Computed values

[PBE0@PBE] CdF3HMg (space group Cmcm), at 3 GPa: calculated electronic band gap = 6.8 eV
[PET-MAD-S 1.6 (machine-learned potential)] CoO2Pt (space group R-3m): average volume per atom = 10 Å³ per atom